When CrMo (space group #227) (fixed VMo cell) is calculated with WC, the highest spin magnetic moment among all atomic sites is 0.000 Bohr magnetons.